First-principles data

Q: What does HSE06 give for Sc$_3$FeS$_6$ in R-3 (magnetic moments reversed on every other (0001) plane) (remark: doubtful)?
A: The calculated E$_{gap}$ is 0.57 eV.

Task: estimate the GGA-PBEsol result for Zr$_4$NiGaN$_2$ in P-6m2 ((0001) plane strained biaxially by +0.75%).
Answer: calculated E$_{gap}$ 0.00 eV

Task: estimate the GGA-PBEsol result for Ru$_2$RhAl$_4$ in R-3m.
Answer: cell volume per atom 14.6 Å³ per atom

Task: estimate the r²SCAN result for MgIrAgIn in P-42m.
Answer: DOS near E$_F$ (about ±0.4 eV) 0.334 states/eV per atom and E − E(F-43m ordering) -3.906 meV per atom

Q: What does GGA-PBEsol give for Zr$_4$InBi in Cmmm ((100) plane strained biaxially by +2%)?
A: The cell volume per atom is 22.9 Å³ per atom.

Q: What does r²SCAN give for AgCuF$_6$ in P312?
A: The lattice parameter a is 4.862 Å, the cell parameter along the c axis is 4.691 Å, the crystal density is 4.935 g/cm³, the nearest-neighbor distance averaged over all atoms is 1.903 Å, the shortest Cu–X distance (X in the first shell) is 1.882 Å and the d$_{max}$ from Cu to its first coordination shell is 1.882 Å.

Task: estimate the GAM result for α-tin selenide in Pnma (+1.2% [100]/[010] shear strain).
Answer: average electron effective mass 0.20 m₀

Task: estimate the HSE06 result for MgZnS$_2$ in P-4m2.
Answer: calculated E$_{gap}$ 3.79 eV

Q: What does r²SCAN give for CuNCO in Cm (uniaxial [010] strain of +1.2%)?
A: The average electron effective mass is 1.32 m₀.

Task: estimate the r²SCAN result for barium iron niobate in P4/mmm (P4/mmm-type order, 33% pairs of dissimilar atoms).
Answer: magnetization M 0.48 μ_B/atom

Q: What does r²SCAN give for VMo2 in P21/m?
A: The reflectivity R(λ = 589 nm) is 60.36 % and the n(193 nm) is 0.845.

Task: estimate the r²SCAN result for NiRhCu$_6$ in P4/mmm.
Answer: calculated E$_{gap}$ 0.00 eV